Calculated properties

Compound & Space group & System & Method & Result \\
\hline
Li$_5$CuO$_4$ & P$\bar{1}$, No. 2 & no spin & r2SCAN meta-GGA & average volume per atom 8.7 Å³/atom \\
ThPdSn & P63mc & - & r2SCAN meta-GGA & average volume per atom 24.5 Å³/atom \\
Gd$_2$Pd$_2$Tl & P4/mbm, No. 127 & - & r2SCAN meta-GGA & largest atomic magnetic moment 7.07 μB; μ_0M_s 0.00 T; spin polarization ratio at the Fermi energy (absolute value) 0.0 %; FM stabilisation energy against the most favourable competing order -7.4 meV per magnetic atom \\
Li$_2$SrAs$_2$ & I4/mmm, No. 139 & - & HSE06 hybrid DFT & calculated minimum direct energy gap 0.96 eV \\
TlPt$_2$S$_3$ & P$\bar{3}$m1, No. 164 & - & GW (G₀W₀@r2SCAN) & calculated band gap 1.30 eV \\
Li$_2$AgLuCl$_6$ & P$\bar{3}$1c, No. 163 & - & r2SCAN meta-GGA & net spin moment 0.00 Bohr magnetons per atom \\
Cs$_2$MgHgF$_6$ & Fm$\bar{3}$m, No. 225 & - & r2SCAN meta-GGA & r2SCAN-calculated ε$_{inf}$ 2.58 \\
AcMoBO$_6$ & P1, No. 1 & - & r2SCAN+rVV10 & theoretical density 5.91 g/cc; cohesive energy E$_c$ 6.58 eV/atom \\